Computed values

sapphire (aluminum(III) oxide), zinc-vacancy pair (Zn(Al)–V(Al)), charge -1, spin 3/2, about C1 symmetry, nucleus: O with 4 Al at 1.86 to 2.07 Å, 4.86 Å from the atom with the most spin by DD-PBE0 on HSE06 geometries (remark: the ground state is unsure) -> isotropic hyperfine parameter a for ¹⁷O -12.4 MHz, ¹⁷O anisotropic hfi parameter (A∥ − a)/2 -7.62 MHz, ¹⁷O quadrupole coupling constant 3.32 MHz, spin density integrated over the atom's Voronoi cell 0.129 electrons
hexagonal germanium(IV) oxide, yttrium substituting for germanium (Y(Ge)), charge 0, spin 1/2, about C1 symmetry, nucleus: O with 1 Ge at 1.70 Å and 1 Y at 2.08 Å, 2.87 Å from the atom with the most spin by r²SCAN on HSE06 geometries (remark: a lower, rearranged state exists; in a test radical the isotropic part was over 25% off the all-electron value) -> isotropic hyperfine parameter a for ¹⁷O -16.5 MHz, ¹⁷O anisotropic hfi parameter (A∥ − a)/2 -14.9 MHz
cubic yttrium sesquioxide in Ia-3, nitrogen-vacancy pair (N(O)–V(O)), charge +2, spin 1/2, about C1 symmetry, nucleus: O with 4 Y at 2.22 to 2.42 Å, 4.16 Å from the atom with the most spin by HSE -> isotropic hyperfine parameter a for ¹⁷O -3.61 MHz, ¹⁷O anisotropic hfi parameter (A∥ − a)/2 -2.30 MHz, ¹⁷O quadrupole coupling constant -1.29 MHz, asymmetry parameter of the electric-field-gradient (EFG) tensor 0.53, spin density integrated over the atom's Voronoi cell 0.013 electrons, site-projected net spin of s character (PAW sphere) 0.001 electrons
wurtzite AlN in P63mc, O on N's site next to S on N's site, charge +1, spin 1/2, about C1 symmetry, nucleus: O with 4 Al at 1.87 to 2.04 Å, part of the defect, 1.97 Å from the atom with the most spin by PBEsol on HSE06 geometries (remark: this charge is never the stable one) -> isotropic hyperfine parameter a for ¹⁷O -190 MHz, ¹⁷O anisotropic hfi parameter (A∥ − a)/2 -9.39 MHz, ¹⁷O quadrupole coupling constant 1.18 MHz, spin density integrated over the atom's Voronoi cell 0.091 electrons
HfZrO4 in Pc, W on Hf's site, polar orthorhombic phase, Hf and Zr in alternate (001) planes, charge 0, spin 1, about C1 symmetry, nucleus: O with 1 Hf at 2.05 Å, 1 W at 2.12 Å and 1 Zr at 2.13 Å, 2.12 Å from the atom with the most spin by r²SCAN on HSE06 geometries (remark: in a test radical the isotropic part was over 25% off the all-electron value) -> isotropic hyperfine parameter a for ¹⁷O -2.87 MHz, ¹⁷O anisotropic hfi parameter (A∥ − a)/2 1.52 MHz
wurtzite ZnO in P63mc, Ru on Zn's site, charge 0, spin 2, about Cs symmetry, nucleus: O with 3 Zn at 1.95 to 1.96 Å and 1 Ru at 2.19 Å, 2.19 Å from the atom with the most spin, mean of 2 alike by PBEsol on HSE06 geometries -> isotropic hyperfine parameter a for ¹⁷O -16.8 MHz, ¹⁷O anisotropic hfi parameter (A∥ − a)/2 -2.63 MHz, ¹⁷O quadrupole coupling constant -0.65 MHz, spin density integrated over the atom's Voronoi cell 0.167 electrons
beta-gallium sesquioxide in C2/m, lithium-lithium pair (Li(Ga)–Li(i)), charge 0, spin 1/2, on the Ga site with 4 O at a mean 1.84 Å, about C1 symmetry, nucleus: O with 3 Ga at 1.85 to 1.99 Å, 2.5 Å from the atom with the most spin by r²SCAN on HSE06 geometries (remark: a lower, rearranged state exists; in a test radical the isotropic part was over 25% off the all-electron value) -> isotropic hyperfine parameter a for ¹⁷O -39.5 MHz, ¹⁷O anisotropic hfi parameter (A∥ − a)/2 -28.6 MHz
α-quartz silicon(IV) oxide in P3_221, arsenic-zirconium pair (As(Si)–Zr(Si)), charge 0, spin 1/2, about C1 symmetry, nucleus: O with 1 Si at 1.63 Å and 1 As at 1.79 Å, 1.79 Å from the atom with the most spin by r²SCAN on HSE06 geometries (remark: this charge is never the stable one; in a test radical the isotropic part was over 25% off the all-electron value) -> isotropic hyperfine parameter a for ¹⁷O -142 MHz, ¹⁷O anisotropic hfi parameter (A∥ − a)/2 -32.0 MHz
A-lanthanum sesquioxide, iron substituting for lanthanum (Fe(La)), charge +3, spin 2, about C1 symmetry, nucleus: O with 5 La at 2.61 to 2.81 Å and 4 O at 2.87 to 2.95 Å, 3.43 Å from the atom with the most spin by DD-PBE0 on HSE06 geometries (remark: this charge is never the stable one; a lower, rearranged state exists) -> isotropic hyperfine parameter a for ¹⁷O -10.0 MHz, ¹⁷O anisotropic hfi parameter (A∥ − a)/2 -32.1 MHz, ¹⁷O quadrupole coupling constant -15.9 MHz, spin density integrated over the atom's Voronoi cell 0.901 electrons
rutile titanium(IV) oxide in P4_2/mnm, osmium substituting for titanium (Os(Ti)), charge -1, spin 1/2, about C2h symmetry, nucleus: O with 3 Ti at 1.95 to 1.96 Å, 4.09 Å from the atom with the most spin, mean of 4 alike by HSE -> isotropic hyperfine parameter a for ¹⁷O -0.21 MHz, ¹⁷O anisotropic hfi parameter (A∥ − a)/2 -0.36 MHz, ¹⁷O quadrupole coupling constant 1.72 MHz, asymmetry parameter of the electric-field-gradient (EFG) tensor 0.79, spin density integrated over the atom's Voronoi cell 0.002 electrons, site-projected net spin of p character (PAW sphere) 0.001 electrons
zircon-type hafnium(IV) silicate, germanium substituting for hafnium (Ge(Hf)), charge +1, spin 1/2, about C1 symmetry, nucleus: O with 1 Si at 1.64 Å and 2 Hf at 2.15 to 2.24 Å, 2.53 Å from the atom with the most spin by PBEsol on HSE06 geometries -> isotropic hyperfine parameter a for ¹⁷O -11.9 MHz, ¹⁷O anisotropic hfi parameter (A∥ − a)/2 -21.1 MHz, ¹⁷O quadrupole coupling constant 1.90 MHz, spin density integrated over the atom's Voronoi cell 0.133 electrons
rutile SnO2 in P42/mnm, Tc on Sn's site, charge +1, spin 1, about C2h symmetry, nucleus: O with 3 Sn at 2.05 to 2.08 Å, 3.79 Å from the atom with the most spin, mean of 4 alike by DD-PBE0 on HSE06 geometries -> isotropic hyperfine parameter a for ¹⁷O -4.01 MHz, ¹⁷O anisotropic hfi parameter (A∥ − a)/2 -0.61 MHz, ¹⁷O quadrupole coupling constant 6.68 MHz, spin density integrated over the atom's Voronoi cell 0.009 electrons
monoclinic zirconium(IV) oxide, tungsten substituting for zirconium (W(Zr)), charge -1, spin 3/2, about C1 symmetry, nucleus: O with 2 Zr at 2.03 to 2.08 Å and 1 W at 2.06 Å, 2.06 Å from the atom with the most spin by HSE -> isotropic hyperfine parameter a for ¹⁷O -0.23 MHz, ¹⁷O anisotropic hfi parameter (A∥ − a)/2 1.82 MHz, ¹⁷O quadrupole coupling constant -1.42 MHz, asymmetry parameter of the electric-field-gradient (EFG) tensor 0.89, spin density integrated over the atom's Voronoi cell 0.087 electrons, site-projected net spin of p character (PAW sphere) 0.018 electrons
monoclinic hafnium(IV) oxide in P2_1/c, osmium substituting for hafnium (Os(Hf)), charge +2, spin 1, about C1 symmetry, nucleus: O with 1 Os at 1.93 Å and 2 Hf at 2.17 to 2.19 Å, 1.93 Å from the atom with the most spin by r²SCAN on HSE06 geometries (remark: in a test radical the isotropic part was over 25% off the all-electron value) -> isotropic hyperfine parameter a for ¹⁷O -11.7 MHz, ¹⁷O anisotropic hfi parameter (A∥ − a)/2 -10.3 MHz
tetragonal SrTiO3 in I4/mcm, Tc on Ti's site, charge +2, spin 1/2, about C1 symmetry, nucleus: O with 1 Tc at 1.87 Å, 1 Ti at 2.13 Å and 2 Sr at 2.73 to 2.75 Å, 1.87 Å from the atom with the most spin by r²SCAN on HSE06 geometries (remark: some of the distortion may be the host's own; in a test radical the isotropic part was over 25% off the all-electron value) -> isotropic hyperfine parameter a for ¹⁷O -11.4 MHz, ¹⁷O anisotropic hfi parameter (A∥ − a)/2 -16.1 MHz
sinoite (disilicon dinitride oxide), fluorine-nitrogen pair (F(O)–N(O)), charge +1, spin 1/2, about Cs symmetry, nucleus: O with 2 Si at 1.62 to 1.63 Å, 5.18 Å from the atom with the most spin, mean of 2 alike by HSE -> isotropic hyperfine parameter a for ¹⁷O -2.18 MHz, ¹⁷O anisotropic hfi parameter (A∥ − a)/2 -0.39 MHz, ¹⁷O quadrupole coupling constant -5.25 MHz, asymmetry parameter of the electric-field-gradient (EFG) tensor 0.10, spin density integrated over the atom's Voronoi cell 0.002 electrons, site-projected net spin of p character (PAW sphere) 0.002 electrons
zinc-blende gallium monophosphide in F-43m, oxygen-vacancy pair (O(P)–V(Ga)), charge 0, spin 1, about C3v symmetry, nucleus: O with 3 Ga at 1.99 Å, part of the defect, 4.25 Å from the atom with the most spin by r²SCAN on HSE06 geometries (remark: in a test radical the isotropic part was over 25% off the all-electron value) -> isotropic hyperfine parameter a for ¹⁷O 0.64 MHz, ¹⁷O anisotropic hfi parameter (A∥ − a)/2 0.03 MHz